Calculated properties

r2SCAN+rVV10 predicts that C20H14MnO10 [No. 2] has a mean local plus induced spin moment per Mn atom of 5 μ_B.